- antiperovskite La3PbC: r2SCAN+rVV10 G 44 GPa, elastic modulus (E) 108 GPa